First-principles data

* orthorhombic PtSi (Pnma): GGA-PBE first-shell Si bond distance (max.) 2.891 Å
* WTaGe₂Si₂ (C2/m), ε_biax = +1% in the (010) plane: GGA-PBEsol first-shell Si bond distance (max.) 2.761 Å, strain perpendicular to the (010) plane -0.809 %
* GeSi₂N₄ (Cc), uniaxially strained by -1.6% along [010]: GGA-PBE first-shell Si bond distance (max.) 1.784 Å, average Poisson strain 0.411 %
* ZrTiSi4 (F222): GGA-PBEsol first-shell Si bond distance (max.) 3.290 Å
* ordered Sn₀.₁Si₀.₄Ge₀.₅ (Cm), uniaxially strained by -2% along [001]: r²SCAN first-shell Si bond distance (max.) 2.421 Å, average Poisson strain 0.329 %
* SiSe2 (Ibam), -0.75% biaxial strain in the (100) plane: PBE+D3(BJ) first-shell Si bond distance (max.) 2.294 Å, strain perpendicular to the (100) plane 0.354 %
* GeSiN₂O (Cm), uniaxially strained by -2.4% along [001]: GGA-PBEsol first-shell Si bond distance (max.) 1.739 Å, average Poisson strain 0.303 %
* PtMoTi₂Si₄ (Pm), at 4 GPa: GGA-PBEsol first-shell Si bond distance (max.) 2.800 Å, (V − V0)/V0 -2.363 %